Computed values

## hexagonal BaZnSi(11-20) surface (P6₃/mmc), thickness t = 8.6 Å
r2SCAN+D3(BJ)-ATM results
electron affinity χ: 2.9 eV

## rhombohedral V₂CS₂ (R-3m)
HSE06+D3(BJ) results
mean density of states in a window of roughly ±0.4 eV centred on EF: 0.262 states/eV per atom

## orthorhombic ScIrGa (Pnma), Zn-on-Ga substitution (Zn_Ga), substituted fraction x = 1/8
DFT (LDA) results
mean density of states in a window of roughly ±0.4 eV centred on EF: 0.548 states/eV per atom

## CoTi2Ge2 (P4/mbm)
DFT-PBEsol results
mean density of states in a window of roughly ±0.2 eV centred on EF: 0.572 states/eV per atom
modulus of rigidity (Hill average): 100.7 GPa
modulus of elasticity (Hill average): 250.8 GPa
c11: 279.4 GPa
c12: 125.5 GPa
c13: 105.2 GPa

## monoclinic Pd₅Au (C2/m), neutral C interstitial (Cᵢ), 36-atom cell, Au-rich growth conditions
SG4 results
remark: doubtful: it includes the strain energy of another functional's geometry
E_form: 0.5 eV

## hexagonal Dy₃PdIn₅ (P-62m)
DFT-r2SCAN results
net magnetic moment μ: 1.6 μB/atom

## tetragonal La₃Si₂N₃O₄ (I-4m2), neutral La vacancy (V_La) (12-fold site), pure-element reservoirs, 60-atom supercell
DFT-r2SCAN results
E_form: 8.5 eV

## orthorhombic InGa₃As₂Sb₂ (Cmm2), neutral In-on-Ga antisite (In_Ga) (site 2 of 2), cell size N_atoms = 32
PBE0-1/3 results
calculated widest band gap in the vicinity of the Fermi level: 1.410 eV
calculated energy gap between occupied and unoccupied states: 1.410 eV

## cubic RbKNaSb (F-43m), neutral K vacancy (V_K), cell size N_atoms = 32
DFT-PBEsol results
remark: doubtful: the moment doesn't fit the electron count, so bands are partly filled on this k-mesh
total spin magnetic moment of the cell: 0.763 μ_B
maximum spin magnetic moment on a single atom: 0.037 μ_B

## NiAs-type IrSb, Pt-on-Ir substitution (Pt_Ir), substituted fraction x = 1/24
rMS-RPBEl results
mean density of states in a window of roughly ±0.4 eV centred on EF: 0.475 states/eV per atom

## tetragonal RhNbO₄(100) surface (I4₁md), thickness t = 10.1 Å
DFT-PBEsol results
electron work function: 6.1 eV

## monoclinic In₂PbGeTe₂ (Cm)
DFT-r2SCAN results
remark: doubtful: it includes the strain energy of another functional's geometry
E_mix (ref. InGeTe and InPbTe, both R-3m): -5.142 meV per atom

## tetragonal Ta₂NbWC₄ (P4mm)
DFT-PBEsol results
formation energy per atom: -0.5 eV/atom

## hexagonal BaLaPt₈B₂ (P6/mmm), neutral B vacancy (V_B), pure-element reservoirs, 36-atom supercell
PET-OMAD-S (machine-learned potential) results
E_form: 0.9 eV

## monoclinic CdBiS₂Cl (C2/m), Te-on-Cl substitution (Te_Cl), substituted fraction x = 1/6
r2SCAN+D3(BJ)-ATM results
total spin magnetic moment of the cell: 1 μ_B
maximum spin magnetic moment on a single atom: 0.553 μ_B

## monoclinic CdZn₇SeTe₇ (Pm)
DFT-r2SCAN results
cell parameter a: 7.483 Å
cell parameter along the b axis: 4.318 Å
c: 14.38 Å

## NbVS4 (C2/m)
HSE06+D3(BJ) results
remark: doubtful: it includes the strain energy of another functional's geometry
E_mix (ref. NbS₂ and VS₂, both P63/mmc): -15.44 meV per atom

## MgMnHfSe4 (Imma), neutral Hf-on-Mn antisite, 28-atom cell
PBEsol+DMFT results
maximum PM-phase persistent d-shell moment: 4.437 μ_B
largest instantaneous d-shell magnetic moment: 4.484 μ_B

## monoclinic InAl₃AsSb₃ (Pm), neutral In vacancy (V_In), pure-element reservoirs, 32-atom supercell
optB88-vdW results
remark: doubtful: it includes the strain energy of another functional's geometry
E_form: 1.6 eV

## Y3GeTe2 (Immm), (100) surface, 8.4 Å film
DFT-r2SCAN results
electron work function: 3.3 eV

## orthorhombic gold(I) iodide (Cmcm), S-on-I substitution (S_I), substituted fraction x = 1/16
r2SCAN+D3(BJ) results
substitution energy: 1.1 eV

## NbV2 (P63/mmc), (10-10) surface, 4.4 Å film
DFT-HSE06 results
calculated bandgap: 0.0 eV

## CaPdPtGe2 (I-4m2), Au substituting for Pd, 1 in 5
DFT-HSE06 results
mean density of states in a window of roughly ±0.4 eV centred on EF: 0.329 states/eV per atom

## monoclinic AgGaOS(110) surface (P2₁/c), thickness t = 9.2 Å
DFT-HSE06 results
calculated Eg (direct): 2.686 eV